VMo3P2 (Immm) / r2SCAN / states at the Fermi level: 0.49 per eV per atom
Ti2WGe6 (C222) / r2SCAN / unscreened plasma energy of free electrons: 3.56 eV / least unscreened plasma energy over polarisations: 3.33 eV / lowest plasmon: 19.15 eV / sunlight absorbed by an opaque piece: 45 % / daylight through a 10 nm film: 15 % / width of hyperbolic range: 0.00 eV
magnesium indium selenide (MgIn2Se4) (R-3m) / GW (G₀W₀@r²SCAN) / calculated band gap: 1.7 eV
CaMgRh (P-62m) / r2SCAN / volume: 21 Å³ per atom
Y2NiIrB2N2 (P-4m2) / r2SCAN / permittivity at 633 nm (ε1): -0.36 / permittivity at 633 nm (ε2): 9.1
Cu2InSe3 (Cc) / r2SCAN / nearest neighbours (Cu–Se): 2.38 Å / nearest neighbours (In–Se): 2.59 Å
ScNiPtSn (F-43m) / r2SCAN / electrons per atom (filled shells, Sn 5s): 1.4 / band centre from the Fermi level (filled shells, Sn 5s): -8.71 eV / electrons per atom (filled shells, Sn 5p): 3.1 / band centre from the Fermi level (filled shells, Sn 5p): -4.11 eV
LaPdGa5 (P4/mmm) / r2SCAN / electrons per atom (filled shells, Ga 4s): 1.2 / band centre from the Fermi level (filled shells, Ga 4s): -6.12 eV / electrons per atom (filled shells, Ga 4p): 1.9 / band centre from the Fermi level (filled shells, Ga 4p): -3.33 eV
Sr3InAlO6 (R-3c) / r2SCAN / electron mass (in the ab plane): 0.48 m_e / electron mass (along c): 0.32 m_e
CeRu2CP (Cmcm) / r2SCAN / log moment slope with log volume: 2.20 / hydrostatic bulk modulus: 186 GPa
C6H4Au2Cl6N2S2 (C2/c) / r²SCAN+rVV10 / energy above hull: 163 meV/atom / cohesive energy: 4.13 eV/atom / density: 3.29 g/cm³ / formation energy with spin-orbit coupling: -0.187 eV/atom
Sc3RhGaAl2Sn2 (Amm2) / r2SCAN (remark: metallic, and in good metals electrons carry most of the heat) / bulk over shear modulus: 1.54 / longitudinal sound speed: 5.52 km/s / transverse sound speed: 3.26 km/s / mean sound speed: 3.61 km/s / Debye temperature: 400 K / minimum lattice thermal conductivity: 0.93 W/(m K)
barium zirconium trisulfide (BaZrS3) (C2/m) / r²SCAN + SOC / r2SCAN gap with the coupling: 0.44 eV [experimental value: BaZrS3 (perovskite, Pnma): band gap 1.73 eV (direct, UV-Vis and photoluminescence)]
ordered Sn0.125Ge0.875 (P-43m) / r2SCAN / volume: 24 Å³ per atom
CsBiVI6 (P312) / HSE06 / sizes of the largest moments within atomic spheres (V): 2.70 μB
LuCu6O8I (Fm-3m) / r2SCAN / states at the Fermi level per eV per atom of its element (Lu 5d): 0.007 / states at the Fermi level per eV per atom of its element (Lu 4f): 0.005 / states at the Fermi level per eV per atom of its element (Cu 3d): 0.22 / states at the Fermi level per eV per atom of its element (I 5p): 0.032 / states at the Fermi level per eV per atom of its element (O 2p): 0.24